Ta3Ge4Si2 (#21)
functional: PET-MAD-S 1.6 (machine-learned potential)
E_f: -0.27 eV atom⁻¹

Ti2Au (I4/mmm)
functional: DFT (r2SCAN)
E_f: -0.39 eV atom⁻¹

KVCl6 (#216)
functional: DFT (r2SCAN)
E_f: -1.45 eV atom⁻¹

CaMgS2 (#166)
functional: DFT (PBEsol)
E_f: -1.83 eV atom⁻¹

ZrAuGa2 (#123)
functional: DFT (r2SCAN)
E_f: -0.56 eV atom⁻¹

Ti3W2Ru (#123)
functional: optB88-vdW
E_f: -0.23 eV atom⁻¹

Sc2N (#164)
functional: r²SCAN+rVV10
E_f: -1.46 eV atom⁻¹

MgCdZn5Se7 (#160)
functional: DFT (PBEsol)
E_f: -0.72 eV atom⁻¹

In5AsSb4 (#82)
functional: hybrid DFT (HSE06)
E_f: -0.25 eV atom⁻¹

Y4C2SbP (#187)
functional: DFT (PBEsol)
E_f: -0.76 eV atom⁻¹

Ag2AlInSeS3 (#1)
functional: DFT (PBEsol)
E_f: -0.57 eV atom⁻¹

TaWRu4Ag2 (#12)
functional: hybrid DFT (HSE06)
E_f: 0.25 eV atom⁻¹

Ca2PdZnP2 (#187)
functional: rVV10
E_f: -0.87 eV atom⁻¹

Al5P3Sb2 (R3m)
functional: hybrid DFT (HSE06)
E_f: -0.47 eV atom⁻¹

Ge2SiN4 (R3m)
functional: DFT (r2SCAN)
remark: doubtful: two programs disagree under PBEsol
E_f: -0.37 eV atom⁻¹

Hg2Zn3S5 (#160)
functional: r²SCAN+D4
E_f: -0.69 eV atom⁻¹

TiZn2Si (#123)
functional: rSCAN
E_f: -0.33 eV atom⁻¹

HfTaS3Se (#156)
functional: r²SCAN+rVV10
E_f: -1.43 eV atom⁻¹

Ta2Si3C4Ge (#119)
functional: MACE-MPA-0 (machine-learned potential)
E_f: 0.13 eV atom⁻¹

Hg4CdSSe4 (#44)
functional: DFT (r2SCAN)
E_f: -0.34 eV atom⁻¹

BaPdZn2 (R3m)
functional: r²SCAN+SOC
E_f: -0.46 eV atom⁻¹

Ni7Au (Fm-3m)
functional: DFT (r2SCAN)
E_f: 0.10 eV atom⁻¹

Ga2Al2BSb5 (#160)
functional: DFT (PBEsol)
E_f: 0.09 eV atom⁻¹

TiAu3 (Pm-3m)
functional: MACE-MPA-0 (machine-learned potential)
E_f: -0.12 eV atom⁻¹

Ti4AlGeN2 (P-6m2)
functional: DFT (PBEsol)
E_f: -1.33 eV atom⁻¹

MnHfF6 (Fm-3m)
functional: TPSS
E_f: -3.31 eV atom⁻¹

Sc3As2Se (#71)
functional: MACE-MPA-0 (machine-learned potential)
E_f: -1.50 eV atom⁻¹

In4AlP5 (#82)
functional: DFT (r2SCAN)
E_f: -0.45 eV atom⁻¹

Y2Sc6N (#225)
functional: DFT (PBEsol)
E_f: -0.34 eV atom⁻¹

Hg3S2Se (#160)
functional: DFT-LDA
E_f: -0.22 eV atom⁻¹

KHBr2 (#15)
functional: DFT-LDA
remark: doubtful: it includes the strain energy of another functional's geometry
E_f: -1.24 eV atom⁻¹

MoRu2IrAl2 (I4mm)
functional: DFT (r2SCAN)
E_f: -0.63 eV atom⁻¹